{"formula": "the reaction Ru(chd)(CO)3* → Ru(chd)(CO)2* + CO* on Ru(0001) precovered with 3.8 CO per nm²", "case": "1.59 nm² cell, chd: 1,3-cyclohexadiene", "xc": "rev-vdW-DF2", "r(Ru···C) of the scissile bond in the transition structure [Å]": 2.57, "rigid-slab imaginary frequency at the first-order saddle point, given as a positive number [cm⁻¹]": 102, "net adsorbate charge at the transition state from Bader analysis [e]": -1.07, "ΔE_ZPE‡ for the forward reaction [eV]": -0.04}